amorphous HfO2 with 6.7 OH groups/nm², O atom (bonded to C and Ti) of intact adsorbed Ti(OMe)4, surface concentration Γ = 0.84 nm⁻² / r²SCAN on r²SCAN+rVV10 geometries (remark: one small patch, and a learned potential made the glass; a bond of the surface opens) / net Bader charge of the oxygen atom in the ground state -1.12 e / final-state partial charge on O from Bader analysis, including the charge of the core hole -0.68 e / Bader electrons gained by the adsorbate upon core-hole creation (overestimates the charge transfer) 0.26
β-Si3N4(0001) with 6.0 F and 6.0 NH per nm², reaction Si* + F* + H2O(g) → Si(OH)* + HF(g) at a top Si atom (originally bonded to 3 N and 1 F), 1.50 nm² cell / rev-vdW-DF2//r²SCAN+rVV10 (remark: not checked against measurements) / energy of reaction for ligand uptake 0.39 eV
the reaction Rh(Me-amd)(CO)2* → Rh(CH3NC(CH3)NCH2)(CO)2* + H* on Rh(111) precovered with 10.2 Si per nm², 1.57 nm² cell, Me-amd: N,N'-dimethylacetamidinate / r²SCAN+rVV10//rev-vdW-DF2 (remark: the same calculation in rev-vdW-DF2 missed its lab check on clean surfaces' barriers; the slab's lower magnetic state isn't used; it binds differently on the clean surface) / transition-state destabilization relative to the clean surface, both energies referenced to the gas (positive = less stable) 0.82 eV
magnesium diffusion along the CSL heterointerface of Cu(111) and Al-terminated α-phase Al2O3(0001), commensurate 13:4 interface supercell, rotated 13.9°, Al2O3 strained -4.2%/-4.2% / DFT (PBEsol) (remark: the same calculation in r2SCAN missed its lab check; an idealized interface; the cell's two interfaces act on each other across the thin layer) / relative stability of substitutional Mg (energy above the lowest-energy Mg state there) 0.00 eV
amorphous 2:1:2 indium-gallium-zinc oxide, O atom (neighbours Ga at 1.89 Å (which has 5 O), Zn at 1.90 Å (4 O), Zn at 1.91 Å (5 O); 3.95 Å from the defect) at an O vacancy (charge 0; the missing O was bonded to 1 In and 3 Zn; nearest metals Zn at 1.5 Å, In at 1.9 Å, Zn at 2.3 Å, Zn at 2.5 Å and Zn at 3.7 Å) / HSE06 ΔSCF on r²SCAN geometries (remark: not checked against measurements; a learned potential made the glass) / O 1s core-level shift (CLS) from the mean O binding energy in the pristine film -0.48 eV
alpha-quartz O2Si [#154], zirconium–potassium defect pair (Zr_Si–K_i), charge 0, spin 1/2, about C1 symmetry, nucleus: Si with 4 O at 1.58 to 1.63 Å, 3.23 Å from the atom with the most spin / PBEsol on HSE06 geometries (remark: this charge is never the stable one; the isotropic part lacks core polarization) / Si-29 contact hyperfine constant -9.73 MHz / anisotropic part b of the silicon-29 hyperfine interaction (where A∥ = a + 2b) -0.53 MHz
C2H6 on bare tetragonal rutile SnO2(110), molecularly adsorbed at 0.78 per nm² / RPBE-D3//r²SCAN+rVV10 (remark: depends on the slab's thickness) / ΔE_ads (negative means binding) -0.35 eV
wurtzite OZn [#186], silver–sulfur defect pair (Ag_Zn–S_O), most stable geometry for each charge state / hybrid DFT (HSE06) (remark: its two charges lie on unlike sites or axes; not checked against measurements) / ε(0/−1) − Ev 1.57 eV / pressure coefficient of ε(0/-1) − EV -1 meV/GPa / d[EC − ε(0/-1)]/dP 17 meV/GPa
hydroxylated (0001) surface of hexagonal La2O3 with 10.0 OH groups per nm², surface O atom (bonded to 5 La; 3.3 Å below the adsorbate-free surface's top heavy atom; one of 2 alike) beside reacted H2S (split into SH (on La) and H (on O)), surface concentration Γ = 0.83 nm⁻² / r²SCAN ΔSCF on r²SCAN+rVV10 geometries (remark: its lab check passed, but had no case like this; one of several forms of this termination; the surface is metastable, as it has a lower form; the substrate's O line converged slowly; other products may be lower) / O 1s BE shift from the substrate line (initial-state part only) -0.10 eV
MgZnSe2 [P-4m2], B on Mg's site, an ordered alloy / HSE06 + a hydrogenic model with r²SCAN's band mass (remark: the host's gap may be too narrow; this method missed its lab check) / ε(+1/0) − Ev 2.90 eV / Ec − ε(+1/0) 0.04 eV
Ti2N [P42/mnm], dissolved Rh, rich limits set by the pure elements or spontaneous vacancies, ignoring other compounds / RPBE on r²SCAN geometries (remark: not checked against measurements) / activation energy for interstitial diffusion at equilibrium under Ti-rich conditions, referenced to the most stable site 1.93 eV / activation energy for interstitial diffusion at equilibrium under N-rich conditions, referenced to the most stable site 3.70 eV
ZnF2 surface with (110) orientation, reaction Zn* + en(g) → Zn(en)* (en = ethylenediamine) at a top Zn atom (originally bonded to 5 F), A = 1.65 nm² per surface cell / r²SCAN+rVV10 (remark: not checked against measurements) / energy of reaction for ligand uptake -3.09 eV